At the r2SCAN meta-GGA level, TaSbO5 in P2/m, no. 10 (+2.4% biaxial strain in the (001) plane, other dimensions held) shows a calculated min. direct gap of 1.040 eV. At the revPBE level, Al3PAs2 in P3m1, no. 156 shows an elastic stiffness constant C13 of 33.45 GPa, an elastic stiffness constant C33 of 143.0 GPa, an elastic stiffness constant C44 of 37.83 GPa, a polycrystalline Poisson's ratio ν (Hill average) of 0.246, a HV (empirical estimate) of 6.453 GPa and a longitudinal sound velocity vl (polycrystalline) of 6.362 km s⁻¹. According to DFT (PBEsol), TaVSe5 in Pm, no. 6 has an atomic volume of 27.7 Å3/atom. According to DFT (PBEsol), PtNiSi2 in Pmn21, no. 31 (+1% uniaxial strain along [100]) has an atomic volume of 13.5 Å3/atom. At the DFT (PBE) level, FeTe in Cmcm shows a DOS within ~0.4 eV of EF of 1.133 states/eV per atom and a largest single-site spin moment (m_max) of 0.726 μB. Experiment gives FeTe (P4/nmm) an ordered moment of 2 μB (for Fe, approximate, slightly off-stoichiometric). According to DFT (PBE), MoFeCuMg in P4mm, no. 99 has a calculated energy gap of 0.00 eV. According to rev-vdW-DF2, hexagonal boron nitride (+3% biaxial strain in the (0001) plane, other dimensions held) has a calculated energy gap of 3.22 eV. In experiments on unstrained BN (hexagonal, P63/mmc), the band gap is 6.4 eV (approximate). At the DFT (PBE) level, Ga2AlAs3 in P3m1, no. 156 shows a compression modulus of 65 GPa.